First-principles data

1. LiLaTi2O6 (I-42m): MACE-MPA-0 (machine-learned potential) formation energy from the elements -3.16 eV atom⁻¹
2. Ag<sub>2</sub>Al<sub>2</sub>Se<sub>3</sub>Te (C2, #5): GGA-PBE formation energy from the elements -0.54 eV atom⁻¹
3. ordered W<sub>0.25</sub>Mo<sub>0.75</sub>Te<sub>2</sub> (P-6m2, #187): rev-vdW-DF2 formation energy from the elements -0.21 eV atom⁻¹
4. Al<sub>6</sub>P<sub>2</sub>AsSb<sub>3</sub> (Pmm2, #25): PBE+D4 formation energy from the elements -0.27 eV atom⁻¹
5. Pb<sub>2</sub>HfZrO<sub>6</sub> (P4/mmm, #123): revTPSS (remark: doubtful: it includes the strain energy of another functional's geometry) formation energy from the elements -2.51 eV atom⁻¹
6. Sn3C2Ge (Imm2): PBE+D3(BJ) (remark: doubtful: it includes the strain energy of another functional's geometry) formation energy from the elements 0.63 eV atom⁻¹
7. PtPd<sub>3</sub>Ge<sub>4</sub> (Pm, #6): GGA-PBE formation energy from the elements -0.44 eV atom⁻¹
8. KLiO2 (P63/mmc): MACE-MPA-0+D3(BJ) (machine-learned potential) formation energy from the elements -1.14 eV atom⁻¹
9. LiCrS2 (C2/m): GGA-PBEsol formation energy from the elements -1.03 eV atom⁻¹
10. InAl<sub>5</sub>P<sub>6</sub> (P3m1, #156): GGA-PBE formation energy from the elements -0.55 eV atom⁻¹
11. CuO (P4/nmm): r²SCAN (remark: doubtful: it includes the strain energy of another functional's geometry) formation energy from the elements -0.57 eV atom⁻¹; vs measured: CuO (tenorite, C2/c): formation enthalpy = -37.6 kcal/mol, or -0.815 eV/atom (298 K)
12. Ge<sub>3</sub>Si<sub>2</sub>C<sub>3</sub> (P3m1, #156): GGA-PBE formation energy from the elements 0.43 eV atom⁻¹
13. Mg3Zn5O8 (Pm), Pm order with 54% unlike pairs: SevenNet-l3i5 (machine-learned potential) formation energy from the elements -1.89 eV atom⁻¹
14. AgF2 (P42/mnm): revPBE (remark: doubtful: it includes the strain energy of another functional's geometry) formation energy from the elements -1.03 eV atom⁻¹; vs measured: AgF2 (Pbca): formation enthalpy = -1.22 eV/atom (298.15 K)
15. Ba<sub>2</sub>ZrTiO<sub>6</sub> (Fm-3m, #225): BLYP formation energy from the elements -3.45 eV atom⁻¹
16. ZrTiSi2O8 (P1): GGA-PBEsol (remark: doubtful: it includes the strain energy of another functional's geometry) formation energy from the elements -2.99 eV atom⁻¹